Computed values

Formula & Space group & Method & Compression modulus [GPa] \\
\hline
Ti2SiGe & C2/m & PET-OMat-S (machine-learned potential) & 121 \\